LaCsOTe (space group #160); hybrid DFT (HSE06); formation energy: -2.00 eV/atom
Mo2Ti3C2N3 (space group #160), under 12 GPa; rSCAN; electronic DOS in a window of about ±0.2 eV centered on the Fermi energy: 0.404 states/eV per atom
YCaB2Se6 (space group #148); WC (remark: doubtful: the average over energy may be far from the value at the Fermi level itself, and can even change the other way); electronic DOS in a window of about ±0.2 eV centered on the Fermi energy: 0.700 states/eV per atom
HfTi2C4 (space group Immm), on the lattice of HfTi2B4; SCAN+rVV10; electronic DOS in a window of about ±0.2 eV centered on the Fermi energy: 0.402 states/eV per atom
Ru3TaTi2 (space group #65); DFT (r2SCAN); cell volume per atom: 14.9 Å3/atom
HgSnMg2Se4 (space group #12); hybrid DFT (HSE06); theoretical bandgap: 0.00 eV
Mg2AsSb3 (space group #36); DFT (PBEsol); formation energy: 0.02 eV/atom
GaInBa2O5 (space group #8), biaxially strained by -0.5% in the (001) plane; mBJ; CBM effective mass: 0.45 m_0
ZnPbMg2Te4 (space group #8), in the Mg2CdZnTe4 lattice; evGW@r²SCAN; theoretical smallest direct gap: 2.148 eV
CdMg3O4 (space group #65); hybrid DFT (HSE06); density: 5.014 g/cm³; mean nearest-neighbour distance: 2.133 Å; unit-cell edge length a: 6.178 Å; lattice parameter b: 8.710 Å; unit-cell edge length c: 3.069 Å; average nearest-neighbor distance at the 6-coordinate Cd site: 2.268 Å
Al4In2Sb3As3 (space group #156); HSEsol; theoretical bandgap: 0.27 eV
Rb3SbTe4 (space group #217); BEEF-vdW (remark: without LO-TO splitting); highest optical phonon frequency at Γ: 172 1/cm
Sr2BiSbO6 (space group R-3), at 4 GPa; hybrid DFT (HSE06); theoretical smallest direct gap: 4.183 eV; hole effective mass (harmonic mean over directions): 0.914 m_0
Ir6Mn3CrNb2 (space group #12); PET-OMat-S (machine-learned potential) (remark: without LO-TO splitting); highest optical phonon frequency at Γ: 238 1/cm
YCaSe2 (space group #74); PET-OMat-S (machine-learned potential); bulk elastic modulus: 60 GPa
NiPtFe3Co (space group #6); DFT (PBEsol); formation energy: -0.03 eV/atom
NaCl-type GaN, biaxially strained by +0.75% in the (110) plane; DD-RSH-CAM; theoretical smallest direct gap: 4.074 eV [measured: unstrained GaN (hexagonal, P63mc): band gap = 3.4 eV]
Sc2MnTeO8 (space group Cmmm), spins alternating (001) planes; hybrid DFT (HSE06); theoretical bandgap: 2.54 eV
RuGaCl6 (space group R-3), +1.5% biaxial strain in the (0001) plane; hybrid DFT (HSE06); εzz (z normal to the (0001) plane): -1.001 %
CuAg5 (space group #123); EAM (force field); lowest optical phonon frequency at Γ (imaginary shown as negative): 58.33 1/cm
FeV2Si2 (space group P4/mbm); HLE17; magnetic moment per atom: 0.80 Bohr magnetons per atom
Hf2Ge (space group #140), [110] axis strained by +3%, remaining dimensions unchanged; DFT (PBEsol); electronic DOS in a window of about ±0.2 eV centered on the Fermi energy: 0.424 states/eV per atom; σ_uniaxial (tensile > 0): 6.980 GPa
Al2Pu (space group #65); DFT (LDA); theoretical bandgap: 0.00 eV [measured: Al2Pu (MgCu2 type, Fd-3m): band gap = 0 eV (metallic, no gap)]
BeCd7S7Se (space group #160); DFT (r2SCAN); theoretical bandgap: 1.59 eV